{"compound": "hydroxylated (101) face of α-cristobalite SiO2 with 4.9 OH nm⁻² present as single silanols", "system": "band of the Si-O stretch of OH bonded to Si (mixed with the torsion of OH bonded to Si; 2 modes per cell) at the reacting site after the step O-H* + Hf(NEtMe)4 → O-Hf(NEtMe)3* + HNEtMe, 1.6 nm² cell", "method": "r²SCAN+rVV10", "remark": "not checked against measurements; the product may have lower forms", "surface-normal component of the infrared intensity per cell [km/mol]": 61}